Simulation summary

ZrN (zirconium nitride) (space group Fm-3m), In diffusion via vacancies, substituting for N, as a complex with a vacant N site | PBEsol on r²SCAN geometries (remark: not checked against measurements; activation energies built on it missed their lab check) | migration barrier (in all three dimensions) 3.17 eV | top of the highest hop in which the guest moves (above the lowest guest-vacancy pair) 2.33 eV
NbSi<sub>2</sub> (niobium disilicide) (space group P6<sub>2</sub>22), Pd diffusion via vacancies, substituting for Nb, as a complex with a vacant Nb site | RPBE on r²SCAN geometries (remark: not checked against measurements; an upper bound; activation energies built on it missed their lab check) | migration barrier (along [001]) 4.55 eV | upper bound on the migration barrier (in all three dimensions) 4.73 eV | top of the highest hop in which the guest moves (above the lowest guest-vacancy pair) 3.51 eV
TaN (tantalum nitride) (space group P-62m), Sn interstitial migration | PBEsol on r²SCAN geometries (remark: not checked against measurements) | migration barrier (along [001]) 3.21 eV | upper bound on the migration barrier (in all three dimensions) 3.98 eV
Ti<sub>2</sub>CN (space group I4<sub>1</sub>/amd), Sb diffusion via vacancies, ordered alloy, substitutional on the Ti site, paired with a Ti vacancy | r2SCAN meta-GGA (remark: not checked against measurements; activation energies built on it missed their lab check) | migration barrier (in all three dimensions) 4.46 eV | top of the highest hop in which the guest moves (above the lowest guest-vacancy pair) 2.76 eV
Al<sub>3</sub>Ni<sub>2</sub> (space group P-3m1), Pt diffusion via vacancies, substituting for Al, as a complex with a vacant Al site | PBEsol on r²SCAN geometries (remark: not checked against measurements; an upper bound; activation energies built on it missed their lab check) | migration barrier (within the (001) plane) 1.50 eV | upper bound on the migration barrier (in all three dimensions) 2.33 eV | top of the highest hop in which the guest moves (above the lowest guest-vacancy pair) 1.36 eV
TiC (titanium carbide) (space group Fm-3m), K diffusion via vacancies, substituting for Ti, as a complex with a vacant Ti site | RPBE on r²SCAN geometries (remark: not checked against measurements; an upper bound; a lower path may be missing; activation energies built on it missed their lab check) | migration barrier (in all three dimensions) 4.84 eV | top of the highest hop in which the guest moves (above the lowest guest-vacancy pair) 1.13 eV
RuSi (ruthenium monosilicide) (space group Pm-3m), Nb interstitial migration | PBEsol on r²SCAN geometries (remark: not checked against measurements; a lower path may be missing) | migration barrier (within the (100) plane) 2.30 eV | migration barrier (in all three dimensions) 2.33 eV | solution energy at the highest saddle (against bulk Nb) 9.40 eV | migration barrier as a true interstitial, never resting on a host atom's site 1.27 eV
NiSi2 (space group Fm-3m), Ni migration by the vacancy mechanism, self-diffusion | PBEsol on r²SCAN geometries (remark: not checked against measurements; activation energies built on it missed their lab check) | migration barrier (in all three dimensions) 3.22 eV
ZrC (zirconium carbide) (space group Fm-3m), Au interstitial migration | r2SCAN meta-GGA (remark: not checked against measurements) | migration barrier (in all three dimensions) 3.22 eV | solution energy at the highest saddle (against bulk Au) 9.72 eV | energy of the true interstitial above the lowest form, where it takes a host atom's site 2.60 eV | migration barrier as a true interstitial, never resting on a host atom's site 0.62 eV
ZrB<sub>2</sub> (zirconium diboride) (space group P6/mmm), Zn diffusion via vacancies, substituting for Zr, as a complex with a vacant Zr site | optB86b-vdW on r²SCAN geometries (remark: not checked against measurements; activation energies built on it missed their lab check) | migration barrier (within the (001) plane) 4.43 eV | upper bound on the migration barrier (in all three dimensions) 8.20 eV | top of the highest hop in which the guest moves (above the lowest guest-vacancy pair) 0.08 eV
alpha-quartz germania, vacancy-assisted diffusion of substitutional S on O sites, path: the lowest for long-range travel along one line, charge +2 | DD-r²SCAN (remark: not checked against measurements) | migration barrier 3.20 eV
TiSi2 (space group Cmcm), Be migration by the vacancy mechanism, on Si's site, paired with a vacancy of Si, axes a < c < b | optB86b-vdW on r²SCAN geometries (remark: not checked against measurements; activation energies built on it missed their lab check) | migration barrier (within the (010) plane) 0.96 eV | upper bound on the migration barrier (in all three dimensions) 1.68 eV | top of the highest hop in which the guest moves (above the lowest guest-vacancy pair) 0.96 eV